Simulation summary

compound, space group, method, result, measured
SnMoO4, #109, r²SCAN+U, crystal density 6.51 g cm⁻³, -
Cu2ZnNiO5, #12, r²SCAN+U, crystal density 6.13 g cm⁻³; ΔE vs. competing phases 88 meV per atom; N(EF) 0.22 per eV per atom, -
Cu3RuO5, #2, r2SCAN, crystal density 6.50 g cm⁻³; ΔE vs. competing phases 60 meV per atom; cohesive energy Ec 4.43 eV per atom; N(EF) 0.22 per eV per atom, -
half-Heusler MnCuSb, -, r2SCAN, crystal density 7.08 g cm⁻³; ΔE vs. competing phases 28 meV per atom; cohesive energy Ec 3.35 eV per atom; N(EF) 0.09 per eV per atom, -
VO2, #141, r²SCAN+U, crystal density 4.19 g cm⁻³; ΔE vs. competing phases 63 meV per atom, VO2 (P21/c): density = 4.65 g/cm³
Y5Fe4CoB5, #85, r2SCAN, crystal density 5.45 g cm⁻³; ΔE vs. competing phases 37 meV per atom; cohesive energy Ec 5.32 eV per atom; N(EF) 0.57 per eV per atom, -
TeSO, #1, r²SCAN+rVV10, crystal density 4.35 g cm⁻³; ΔE vs. competing phases 58 meV per atom; cohesive energy Ec 3.35 eV per atom; N(EF) 0.10 per eV per atom, -
Mn2TiTcO6, Pc, r²SCAN+U, crystal density 5.35 g cm⁻³; ΔE vs. competing phases 33 meV per atom, -